{"formula": "AuCuSn2", "sg": "Imm2, #44", "xc": "BLYP", "remark": "doubtful: it includes the strain energy of another functional's geometry", "E_f [eV per atom]": 0.1}
{"formula": "BiCl4Li", "sg": "C2/m, #12", "case": "ultrathin sheet, 1 monolayer", "xc": "PET-OMat-S (machine-learned potential)", "remark": "doubtful: it includes the strain energy of another functional's geometry", "E_f [eV per atom]": -1.4}
{"formula": "AlHf2Zr", "sg": "Pmm2, #25", "xc": "LDA", "remark": "doubtful: it includes the strain energy of another functional's geometry", "E_f [eV per atom]": -0.2}
{"formula": "ordered PtS0.5Se1.5", "sg": "P2/m, #10", "xc": "r2SCAN+D3(BJ)", "E_f [eV per atom]": -0.5}
{"formula": "AlAuLaMg", "sg": "F-43m, #216", "xc": "PBE", "E_f [eV per atom]": -0.5}
{"formula": "AlTh2", "sg": "I4/mcm, #140", "xc": "r2SCAN", "E_f [eV per atom]": -0.3}
{"formula": "GeO8SiSn2", "sg": "C2, #5", "xc": "PBEsol", "E_f [eV per atom]": -1.8}
{"formula": "CN2Ti3", "sg": "P-3m1, #164", "xc": "PBEsol", "E_f [eV per atom]": -1.6}
{"formula": "IrRu3", "sg": "Imm2", "xc": "PBE", "remark": "doubtful: it includes the strain energy of another functional's geometry", "E_f [eV per atom]": 0.0}
{"formula": "Cd5O6Zn", "sg": "C2/m, #12", "xc": "r2SCAN+D3(BJ)", "remark": "doubtful: it includes the strain energy of another functional's geometry", "E_f [eV per atom]": -1.3}
{"formula": "1T-CoTe2", "case": "ultrathin sheet, 1 monolayer", "xc": "MACE-MPA-0 (machine-learned potential)", "remark": "doubtful: it includes the strain energy of another functional's geometry", "E_f [eV per atom]": -0.2}
{"formula": "NiTe2Zn", "sg": "P-3m1, #164", "xc": "r2SCAN", "remark": "doubtful: it includes the strain energy of another functional's geometry", "E_f [eV per atom]": -0.1}